Computed values

1. intermetallic LaYIn6 in P4/mmm: TM near-Fermi-level density of states (DOS, window half-width ≈ 0.4 eV) 0.460 states/eV per atom